compound & symmetry & case & theory & remark & result \\
\hline
TiSiO4 & Cmmm & (010) surface, 9.4 Å film & r2SCAN & - & nearest-neighbor distance averaged over all atoms 1.817 Å; z$_{max}$ − z$_{min}$ of the slab's atomic positions 8.617 Å; minimum nearest-neighbour distance 1.707 Å \\
InGa4Bi & P6/mmm & (11-20) surface, 7.1 Å film & PBEsol+D3 & doubtful & N(E) within ~0.2 eV of E$_F$ 0.415 states/eV per atom \\
(110)-oriented WFe$_2$Al surface & P4/mmm & film 12.1 angstroms in thickness & BLYP & doubtful: it includes the strain energy of another functional's geometry & surface energy per unit area 1.79 J m⁻² \\
V$_2$CS & P6$_3$/mmc & zirconium substitutional on vanadium (Zr$_\text{V}$), 1/16 substitution & HSE06 & - & N(E) within ~0.4 eV of E$_F$ 0.269 states/eV per atom \\
ilmenite NiTiO$_3$ & R$\bar{3}$ & bismuth substitutional on titanium (Bi$_\text{Ti}$), 1/8 substitution & PBEsol+SOC & not the ground state & total magnetic moment per cell 15.06 Bohr magnetons; largest single-site spin moment (m$_{max}$) 1.488 Bohr magnetons; maximum on-site orbital magnetic moment (absolute value) 0.146 Bohr magnetons \\
(10$\bar{1}$0)-oriented CoSn surface & P6$_3$/mmc & film 13.3 angstroms in thickness & MACE-MPA-0 (machine-learned potential) & - & surface energy per unit area 1.14 J m⁻² \\
Zr$_3$Ti$_2$Pt$_3$ & P6$_3$/mcm & neutral platinum on the zirconium site (Pt$_\text{Zr}$), 32 atoms per supercell & mTASK & - & N(E) within ~0.4 eV of E$_F$ 0.777 states/eV per atom \\
Ga4AlP4As & I-4m2 & neutral Ga interstitial, 50-atom cell, from the pure elements & MACE-MPA-0 (machine-learned potential) & - & formation energy 2.15 eV \\
(311)-oriented Cu3Au-type Pd$_3$Sn surface & - & film 4.8 angstroms in thickness & HSE06 & doubtful: it includes the strain energy of another functional's geometry & surface energy per unit area 1.40 J m⁻² \\
(110)-oriented YLuS$_3$ surface & Cmcm & film 14.3 angstroms in thickness & HSE06 & - & ionisation energy 5.89 eV \\
ScCoPdZn & F-43m & Ni substituting for Pd, 1 in 8 & r2SCAN & - & N(E) within ~0.4 eV of E$_F$ 0.461 states/eV per atom \\
Rb$_2$Sc$_2$Bi$_2$Se & I4/mmm & - & MS-B86bl & - & N(E) within ~0.4 eV of E$_F$ 0.267 states/eV per atom \\
CsScS2 & P63/mmc & (11-20) surface, 9.6 Å film & PBEsol & - & surface energy per unit area 0.47 J m⁻² \\
TlCoBiCl6 & P312 & Br substituting for Cl, 1 in 18 & PBEsol & - & total magnetic moment per cell 9 Bohr magnetons; largest single-site spin moment (m$_{max}$) 2.479 Bohr magnetons \\
ZrMo2O8 & P-3m1 & Zn substituting for Mo, 25% Zn & r2SCAN+D3(BJ) & - & total magnetic moment per cell 4 Bohr magnetons \\
Y5Bi4Te & I4/m & neutral Y-on-Bi antisite, 30-atom cell & r2SCAN & - & mean outward relaxation of the nearest neighbours around the defect 0.101 Å; displacement d$_{max}$ of the most displaced host atom 0.639 Å \\
ZrNi8 & I4/mmm & - & SevenNet-0 (machine-learned potential) & - & mean atomic volume 11.7 Å^3/atom \\
(010)-oriented Y$_5$S$_6$ surface & C2/m & film 5.8 angstroms in thickness & HSE06 & - & WF 2.70 eV \\
La$_2$PdNi$_4$Sb$_3$ & P$\bar{4}$m2 & neutral nickel on the antimony site (Ni$_\text{Sb}$) (4-fold site), 30-atom host supercell, chemical potentials taken from the elemental phases & SevenNet-0 (machine-learned potential) & - & formation energy 2.39 eV \\
(100)-oriented Pd$_2$Cu$_2$Sn surface & C2/m & film 12.6 angstroms in thickness & r2SCAN & - & N(E) within ~0.2 eV of E$_F$ 0.382 states/eV per atom \\
SrCd$_6$Ag$_4$ & P$\bar{6}$m2 & - & PET-OMat-S (machine-learned potential) & - & elastic stiffness c44 9.25 GPa; ω$_{max}$(Γ) of the simulation cell 137.8 cm⁻¹; Hill-averaged Poisson ratio 0.442; longitudinal sound velocity v$_l$ (polycrystalline) 2.799 km/s; polycrystalline transverse sound velocity 0.905 km/s; θ$_D$ from the mean sound velocity 107.4 K \\
La$_2$Rh$_3$ZnSi$_4$ & P$\bar{4}$m2 & gold substitutional on rhodium (Au$_\text{Rh}$) (5-fold site), 1/12 substitution & LDA & doubtful: it includes the strain energy of another functional's geometry & substitutional energy 0.57 eV \\
BaPd$_2$SnSb & P2$_1$/m & - & HSE06 & - & calculated electronic band gap 0.00 eV \\
TiVMo$_2$N$_4$ & P$\bar{6}$m2 & - & r2SCAN+SOC & - & N(E) within ~0.4 eV of E$_F$ 0.389 states/eV per atom \\
(100)-oriented Sr$_2$HgAsSb surface & Cmc2$_1$ & film 9.2 angstroms in thickness & optB86b-vdW & - & ionisation energy 4.41 eV \\
ScPdIn5 & P4/mmm & Zr substituting for Sc, 1 in 4 & PBEsol & - & N(E) within ~0.4 eV of E$_F$ 0.414 states/eV per atom \\
MgAu$_2$Al & I4/mmm & - & r2SCAN & - & mean atomic volume 16.6 Å^3/atom \\
NbVRu2 & P4/mmm & - & MS-B86bl & doubtful: it includes the strain energy of another functional's geometry & E$_{form}$ -0.31 eV atom⁻¹ \\
ScCu$_4$Al & F$\bar{4}$3m & neutral scandium on the copper site (Sc$_\text{Cu}$), 24 atoms per supercell & LDA & - & N(E) within ~0.4 eV of E$_F$ 0.423 states/eV per atom \\
HfMoGa6 & P4/mmm & neutral Hf-on-Ga antisite (next to 8 Ga and 4 Hf), 32-atom cell & PBEsol & - & N(E) within ~0.4 eV of E$_F$ 0.448 states/eV per atom \\
Mg$_3$SeTe$_2$ & Cc & calcium substitutional on magnesium (Ca$_\text{Mg}$) (site 1 of 3), 1/18 substitution & N12 & - & calculated largest energy gap near the Fermi level 2.254 eV; calculated E$_{LUMO}$ − E$_{HOMO}$ 2.254 eV \\
WTiO$_4$ & Pmc2$_1$ & - & BLYP & - & N(E) within ~0.4 eV of E$_F$ 0.497 states/eV per atom \\